Relaxed structures from a DFT study of Ir(CH2CHCH2)3 adsorbed on Ir(111) precovered with 3.7 NH per nm²

They can include metastable forms and reference structures, such as a clean host or a free molecule. Learned potentials proposed many of the starting structures, and made any amorphous part.

A slab (C9H21Ir151N6), relaxed in rev-vdW-DF2 with the first 100 atoms held:
187
Lattice="13.643 0 0 -6.8215 11.8152 0 0 0 32.5" pbc="T T F"
Ir 1.364 0.788 6
Ir 4.093 0.788 6
Ir 6.822 0.788 6
Ir 9.55 0.788 6
Ir 12.279 0.788 6
Ir 0 3.151 6
Ir 2.729 3.151 6
Ir 5.457 3.151 6
Ir 8.186 3.151 6
Ir 10.914 3.151 6
Ir -1.364 5.514 6
Ir 1.364 5.514 6
Ir 4.093 5.514 6
Ir 6.822 5.514 6
Ir 9.55 5.514 6
Ir -2.729 7.877 6
Ir 0 7.877 6
Ir 2.729 7.877 6
Ir 5.457 7.877 6
Ir 8.186 7.877 6
Ir -4.093 10.24 6
Ir -1.364 10.24 6
Ir 1.364 10.24 6
Ir 4.093 10.24 6
Ir 6.822 10.24 6
Ir 0 0 8.228
Ir 2.729 0 8.228
Ir 5.457 0 8.228
Ir 8.186 0 8.228
Ir 10.914 0 8.228
Ir -1.364 2.363 8.228
Ir 1.364 2.363 8.228
Ir 4.093 2.363 8.228
Ir 6.822 2.363 8.228
Ir 9.55 2.363 8.228
Ir -2.729 4.726 8.228
Ir 0 4.726 8.228
Ir 2.729 4.726 8.228
Ir 5.457 4.726 8.228
Ir 8.186 4.726 8.228
Ir -4.093 7.089 8.228
Ir -1.364 7.089 8.228
Ir 1.364 7.089 8.228
Ir 4.093 7.089 8.228
Ir 6.822 7.089 8.228
Ir -5.457 9.452 8.228
Ir -2.729 9.452 8.228
Ir 0 9.452 8.228
Ir 2.729 9.452 8.228
Ir 5.457 9.452 8.228
Ir 0 1.575 10.456
Ir 2.729 1.575 10.456
Ir 5.457 1.575 10.456
Ir 8.186 1.575 10.456
Ir 10.914 1.575 10.456
Ir -1.364 3.938 10.456
Ir 1.364 3.938 10.456
Ir 4.093 3.938 10.456
Ir 6.822 3.938 10.456
Ir 9.55 3.938 10.456
Ir -2.729 6.301 10.456
Ir 0 6.301 10.456
Ir 2.729 6.301 10.456
Ir 5.457 6.301 10.456
Ir 8.186 6.301 10.456
Ir -4.093 8.664 10.456
Ir -1.364 8.664 10.456
Ir 1.364 8.664 10.456
Ir 4.093 8.664 10.456
Ir 6.822 8.664 10.456
Ir -5.457 11.028 10.456
Ir -2.729 11.028 10.456
Ir 0 11.028 10.456
Ir 2.729 11.028 10.456
Ir 5.457 11.028 10.456
Ir 1.364 0.788 12.684
Ir 4.093 0.788 12.684
Ir 6.822 0.788 12.684
Ir 9.55 0.788 12.684
Ir 12.279 0.788 12.684
Ir 0 3.151 12.684
Ir 2.729 3.151 12.684
Ir 5.457 3.151 12.684
Ir 8.186 3.151 12.684
Ir 10.914 3.151 12.684
Ir -1.364 5.514 12.684
Ir 1.364 5.514 12.684
Ir 4.093 5.514 12.684
Ir 6.822 5.514 12.684
Ir 9.55 5.514 12.684
Ir -2.729 7.877 12.684
Ir 0 7.877 12.684
Ir 2.729 7.877 12.684
Ir 5.457 7.877 12.684
Ir 8.186 7.877 12.684
Ir -4.093 10.24 12.684
Ir -1.364 10.24 12.684
Ir 1.364 10.24 12.684
Ir 4.093 10.24 12.684
Ir 6.822 10.24 12.684
Ir 2.732 0 14.904
Ir 5.456 0.001 14.863
Ir 8.187 0.003 14.912
Ir 10.911 0.003 14.87
Ir 13.638 -0.001 14.9
Ir 1.365 2.363 14.88
Ir 4.097 2.357 14.922
Ir 6.809 2.362 14.914
Ir 9.555 2.366 14.908
Ir 12.279 2.352 14.91
Ir 0.003 4.733 14.907
Ir 2.737 4.728 14.914
Ir 5.46 4.728 14.861
Ir 8.183 4.728 14.908
Ir 10.91 4.727 14.891
Ir -1.364 7.081 14.901
Ir 1.364 7.089 14.869
Ir 4.092 7.082 14.908
Ir 6.827 7.079 14.912
Ir 9.548 7.088 14.896
Ir -2.723 9.46 14.9
Ir 0.001 9.452 14.911
Ir 2.73 9.452 14.907
Ir 5.454 9.456 14.897
Ir 8.184 9.452 14.891
Ir 5.445 1.562 17.125
Ir 8.192 1.629 17.066
Ir 10.925 1.632 17.144
Ir -1.32 3.909 17.081
Ir 1.364 3.957 17.075
Ir 2.731 6.301 17.149
Ir -1.412 8.632 17.058
Ir 4.132 8.647 17.066
Ir -4.101 8.727 17.076
Ir 6.826 8.672 17.071
Ir -0.014 1.605 17.17
Ir 2.723 1.608 17.165
Ir 4.041 3.917 17.151
Ir 6.829 3.904 17.165
Ir 9.545 3.916 17.17
Ir -2.692 6.322 17.178
Ir -0.061 6.275 17.16
Ir 8.191 6.349 17.166
Ir 5.459 6.351 17.152
Ir 1.361 8.719 17.173
Ir -5.463 11 17.162
Ir -2.728 10.988 17.17
Ir 0.051 11.002 17.184
Ir 2.678 11.002 17.175
Ir 5.466 10.991 17.166
N 10.9 0.017 18.359
N 1.352 0.786 18.384
N 5.444 4.734 18.36
N 9.561 5.524 18.395
N 1.335 7.097 18.365
N -1.346 11.805 18.388
H 5.48 0.016 19.413
H 10.888 0.034 19.383
H 1.355 0.746 19.441
H 5.444 4.743 19.384
H 9.566 5.518 19.419
H 1.329 7.095 19.389
H 3.502 1.524 19.896
H -5.826 10.2 19.927
H -0.441 2.127 20.039
H -3.2 11.031 20.859
C 3.375 1.378 20.974
H 1.499 3.321 21.017
C -5.785 10.389 21.004
H 5.854 11.215 21.047
C -0.221 1.998 21.104
C 3.491 0.074 21.526
H 3.642 2.242 21.591
H -5.112 9.733 21.564
H 12.559 1.755 21.731
C 0.858 2.726 21.673
C 6.717 10.926 21.653
Ir 1.423 0.639 21.797
C -3.644 11.692 22.901
C 1.239 2.47 23.02
C 6.801 11.318 23.018
H -3.679 10.669 23.283
H 2.152 2.936 23.4
H 12.778 0.04 23.457
H 3.455 0.634 23.636
H 7.377 10.716 23.723
H 0.474 2.278 23.775

A slab (H6Ir150N6), relaxed in rev-vdW-DF2 with the first 100 atoms held:
162
Lattice="13.643 0 0 -6.8215 11.8152 0 0 0 32.5" pbc="T T F"
Ir 1.364 0.788 6
Ir 4.093 0.788 6
Ir 6.821 0.788 6
Ir 9.55 0.788 6
Ir 12.279 0.788 6
Ir 0 3.151 6
Ir 2.729 3.151 6
Ir 5.457 3.151 6
Ir 8.186 3.151 6
Ir 10.914 3.151 6
Ir -1.364 5.514 6
Ir 1.364 5.514 6
Ir 4.093 5.514 6
Ir 6.822 5.514 6
Ir 9.55 5.514 6
Ir -2.729 7.877 6
Ir 0 7.877 6
Ir 2.729 7.877 6
Ir 5.457 7.877 6
Ir 8.186 7.877 6
Ir -4.093 10.24 6
Ir -1.364 10.24 6
Ir 1.364 10.24 6
Ir 4.093 10.24 6
Ir 6.822 10.24 6
Ir 0 0 8.228
Ir 2.729 0 8.228
Ir 5.457 0 8.228
Ir 8.186 0 8.228
Ir 10.914 0 8.228
Ir -1.364 2.363 8.228
Ir 1.364 2.363 8.228
Ir 4.093 2.363 8.228
Ir 6.822 2.363 8.228
Ir 9.55 2.363 8.228
Ir -2.729 4.726 8.228
Ir 0 4.726 8.228
Ir 2.729 4.726 8.228
Ir 5.457 4.726 8.228
Ir 8.186 4.726 8.228
Ir -4.093 7.089 8.228
Ir -1.364 7.089 8.228
Ir 1.364 7.089 8.228
Ir 4.093 7.089 8.228
Ir 6.821 7.089 8.228
Ir -5.457 9.452 8.228
Ir -2.729 9.452 8.228
Ir 0 9.452 8.228
Ir 2.729 9.452 8.228
Ir 5.457 9.452 8.228
Ir 0 1.575 10.456
Ir 2.729 1.575 10.456
Ir 5.457 1.575 10.456
Ir 8.186 1.575 10.456
Ir 10.914 1.575 10.456
Ir -1.364 3.938 10.456
Ir 1.364 3.938 10.456
Ir 4.093 3.938 10.456
Ir 6.822 3.938 10.456
Ir 9.55 3.938 10.456
Ir -2.729 6.301 10.456
Ir 0 6.301 10.456
Ir 2.729 6.301 10.456
Ir 5.457 6.301 10.456
Ir 8.186 6.301 10.456
Ir -4.093 8.665 10.456
Ir -1.364 8.665 10.456
Ir 1.364 8.665 10.456
Ir 4.093 8.665 10.456
Ir 6.821 8.665 10.456
Ir -5.457 11.027 10.456
Ir -2.729 11.027 10.456
Ir 0 11.027 10.456
Ir 2.729 11.027 10.456
Ir 5.457 11.027 10.456
Ir 1.364 0.788 12.684
Ir 4.093 0.788 12.684
Ir 6.821 0.788 12.684
Ir 9.55 0.788 12.684
Ir 12.279 0.788 12.684
Ir 0 3.151 12.684
Ir 2.729 3.151 12.684
Ir 5.457 3.151 12.684
Ir 8.186 3.151 12.684
Ir 10.914 3.151 12.684
Ir -1.364 5.514 12.684
Ir 1.364 5.514 12.684
Ir 4.093 5.514 12.684
Ir 6.822 5.514 12.684
Ir 9.55 5.514 12.684
Ir -2.729 7.877 12.684
Ir 0 7.877 12.684
Ir 2.729 7.877 12.684
Ir 5.457 7.877 12.684
Ir 8.186 7.877 12.684
Ir -4.093 10.24 12.684
Ir -1.364 10.24 12.684
Ir 1.364 10.24 12.684
Ir 4.093 10.24 12.684
Ir 6.822 10.24 12.684
Ir 2.731 0.002 14.902
Ir 8.185 0.005 14.899
Ir 10.916 0.001 14.899
Ir -1.363 2.371 14.911
Ir 1.36 2.355 14.911
Ir 4.09 2.365 14.898
Ir 6.826 2.365 14.9
Ir 9.551 2.362 14.91
Ir 0 4.724 14.904
Ir 2.729 4.721 14.895
Ir 5.46 4.723 14.897
Ir 8.187 4.731 14.911
Ir 10.911 4.722 14.909
Ir -4.087 7.085 14.912
Ir -1.365 7.092 14.904
Ir 1.354 7.081 14.901
Ir 4.095 7.09 14.901
Ir 6.822 7.09 14.899
Ir -2.736 9.448 14.912
Ir -5.459 9.453 14.9
Ir -0.006 9.457 14.896
Ir 2.728 9.453 14.901
Ir 5.462 9.456 14.896
Ir -1.365 11.812 14.897
Ir 6.82 11.814 14.901
Ir -0.021 1.577 17.147
Ir 5.46 1.576 17.08
Ir 9.536 3.93 17.141
Ir -1.357 3.951 17.141
Ir -2.716 6.303 17.149
Ir 5.413 6.258 17.073
Ir 8.192 6.317 17.149
Ir 2.719 6.354 17.077
Ir -4.101 8.646 17.148
Ir 1.406 8.629 17.081
Ir -1.366 8.682 17.148
Ir 4.117 8.68 17.073
Ir 2.667 11.008 17.07
Ir -5.41 11.053 17.076
Ir 2.731 1.534 17.16
Ir 8.199 1.524 17.166
Ir 10.927 1.575 17.154
Ir 1.374 3.931 17.155
Ir 4.141 3.955 17.175
Ir 6.778 3.977 17.171
Ir 0.044 6.327 17.152
Ir 6.766 8.697 17.182
Ir 5.456 10.968 17.179
Ir -2.768 11.055 17.169
Ir 0.04 11.056 17.178
N 12.274 0.75 18.412
N 2.755 3.139 18.393
N 8.155 3.138 18.392
N -1.337 5.531 18.41
N 8.147 7.896 18.412
N -1.365 10.272 18.394
H 12.274 0.761 19.436
H 2.748 3.142 19.417
H 8.173 3.144 19.415
H -1.336 5.526 19.433
H 8.158 7.885 19.436
H -1.362 10.258 19.418
